Computed values

clean (0001) facet of Ru, (benzene)(1,3-cyclohexadiene)ruthenium adsorbed on a full inhibitor layer of bis(dimethylamino)dimethylsilane (bound by SiMe2(NMe2)2 → SiC6H17N2* + ½ H2; 1.9 per nm²), 1.57 nm² surface unit cell / transition-state theory on optB88-vdW//r2SCAN+rVV10 (remark: not checked against measurements; with estimated vibrations) / Arrhenius activation energy of molecular desorption at 250 °C 0.79 eV / log10 k$_{des}$ (k$_{des}$ in s⁻¹) for desorption of the intact molecule at 150 °C 8.5 / log10 k$_{des}$ (k$_{des}$ in s⁻¹) for desorption of the intact molecule at 250 °C 10.3 / log10 k$_{des}$ (k$_{des}$ in s⁻¹) for desorption of the intact molecule at 350 °C 11.5
amorphous Si3N4 with 4.3 NH2 and 4.3 NH per nm², (2,4-dimethylpentadienyl)(ethylcyclopentadienyl)ruthenium adsorbed, 1.16 nm² cell / transition-state theory on r2SCAN+rVV10 (remark: not checked against measurements; one patch of a glass that a learned potential made; the slab has a lower form) / Arrhenius activation energy of molecular desorption at 250 °C 0.85 eV / log10 A (s⁻¹), molecular desorption, 250 °C 18.1 / log10 k$_{des}$ (k$_{des}$ in s⁻¹) for desorption of the intact molecule at 150 °C 7.9 / log10 k$_{des}$ (k$_{des}$ in s⁻¹) for desorption of the intact molecule at 250 °C 9.9 / log10 k$_{des}$ (k$_{des}$ in s⁻¹) for desorption of the intact molecule at 350 °C 11.2 / log10 k$_{des}$ (k$_{des}$ in s⁻¹) for desorption of the intact molecule at 450 °C 12.1
TiN (100), bare, MoOCl4 adsorbed on a full inhibitor layer of aniline (bound by aniline → C6H6N* + ½ H2; 4.5 per nm²), less one molecule per cell,, 1.78 nm² surface unit cell / transition-state theory on optB88-vdW//r2SCAN+rVV10 (remark: not checked against measurements; with estimated vibrations) / Arrhenius activation energy of molecular desorption at 400 °C 3.81 eV / log10 k$_{des}$ (k$_{des}$ in s⁻¹) for desorption of the intact molecule at 250 °C -17.8 / log10 k$_{des}$ (k$_{des}$ in s⁻¹) for desorption of the intact molecule at 400 °C -9.6 / log10 k$_{des}$ (k$_{des}$ in s⁻¹) for desorption of the intact molecule at 550 °C -4.4
bare NiSi(010) surface, indexed in Pnma with b as the shortest axis, HfCl4 adsorbed, 1.13 nm² surface unit cell / transition-state theory on rev-vdW-DF2//r2SCAN+rVV10 (remark: not checked against measurements; includes a rearrangement of the surface; the slab has a lower form) / Arrhenius activation energy of molecular desorption at 250 °C 1.57 eV / log10 k$_{des}$ (k$_{des}$ in s⁻¹) for desorption of the intact molecule at 150 °C -0.7 / log10 k$_{des}$ (k$_{des}$ in s⁻¹) for desorption of the intact molecule at 250 °C 2.9 / log10 k$_{des}$ (k$_{des}$ in s⁻¹) for desorption of the intact molecule at 350 °C 5.4 / log10 k$_{des}$ (k$_{des}$ in s⁻¹) for desorption of the intact molecule at 450 °C 7.1
amorphous Si2N2O with 1.7 NH2, 3.4 OH and 3.4 NH per nm², Mo(CO)6 adsorbed, 1.18 nm² cell / transition-state theory on optB88-vdW//r2SCAN+rVV10 (remark: not checked against measurements; one patch of a glass that a learned potential made; the slab has a lower form) / Arrhenius activation energy of molecular desorption at 250 °C 0.63 eV / log10 k$_{des}$ (k$_{des}$ in s⁻¹) for desorption of the intact molecule at 150 °C 9.4 / log10 k$_{des}$ (k$_{des}$ in s⁻¹) for desorption of the intact molecule at 250 °C 10.8 / log10 k$_{des}$ (k$_{des}$ in s⁻¹) for desorption of the intact molecule at 350 °C 11.8 / log10 k$_{des}$ (k$_{des}$ in s⁻¹) for desorption of the intact molecule at 450 °C 12.5
bare W(110), MoOCl4 adsorbed on a full inhibitor layer of pyridine (bound by pyridine → C5H4N* + ½ H2; 4.7 per nm²), less one molecule per cell,, 1.48 nm² cell / transition-state theory on rev-vdW-DF2//r2SCAN+rVV10 (remark: not checked against measurements; the inhibitors move aside, over an unknown barrier; with estimated vibrations) / Arrhenius activation energy of molecular desorption at 400 °C 2.19 eV / log10 k$_{des}$ (k$_{des}$ in s⁻¹) for desorption of the intact molecule at 250 °C -3.1 / log10 k$_{des}$ (k$_{des}$ in s⁻¹) for desorption of the intact molecule at 400 °C 1.6 / log10 k$_{des}$ (k$_{des}$ in s⁻¹) for desorption of the intact molecule at 550 °C 4.5
clean (0001) facet of Co, HfCl4 adsorbed on a full inhibitor layer of (dimethylamino)trimethylsilane (bound by SiMe3(NMe2) → SiC5H14N* + ½ H2; 2.0 per nm²), 1.47 nm² surface unit cell / transition-state theory on rev-vdW-DF2//r2SCAN+rVV10 (remark: not checked against measurements; it binds more strongly between the inhibitors; with estimated vibrations) / Arrhenius activation energy of molecular desorption at 250 °C 0.43 eV / log10 k$_{des}$ (k$_{des}$ in s⁻¹) for desorption of the intact molecule at 150 °C 11.3 / log10 k$_{des}$ (k$_{des}$ in s⁻¹) for desorption of the intact molecule at 250 °C 12.3 / log10 k$_{des}$ (k$_{des}$ in s⁻¹) for desorption of the intact molecule at 350 °C 13.0
a-Al$_2$O$_3$ with an OH site density of 7.2 sites/nm², dichlorodimethylsilane adsorbed, 1.11 nm² surface unit cell / transition-state theory on optB88-vdW//r2SCAN+rVV10 (remark: not checked against measurements; one patch of a glass that a learned potential made; the slab has a lower form) / Arrhenius activation energy of molecular desorption at 250 °C 0.89 eV / log10 k$_{des}$ (k$_{des}$ in s⁻¹) for desorption of the intact molecule at 150 °C 7.2 / log10 k$_{des}$ (k$_{des}$ in s⁻¹) for desorption of the intact molecule at 250 °C 9.3 / log10 k$_{des}$ (k$_{des}$ in s⁻¹) for desorption of the intact molecule at 350 °C 10.6 / log10 k$_{des}$ (k$_{des}$ in s⁻¹) for desorption of the intact molecule at 450 °C 11.6